DFT results

## amorphous InGaZnO<sub>4</sub>, O atom (bonded to 3 Ga; 2.72 Å from the defect) at an O vacancy (charge +2; the missing O was bonded to 1 In and 2 Ga; nearest metals In at 2.1 Å, Ga at 2.6 Å, Ga at 2.7 Å, Ga at 2.8 Å and Zn at 3.0 Å)
HSE06 on r2SCAN geometries results
remark: such values missed their lab check; a learned potential made the glass; includes a lasting rearrangement of the glass
quadrupole coupling C_Q of ¹⁷O: 4.91 MHz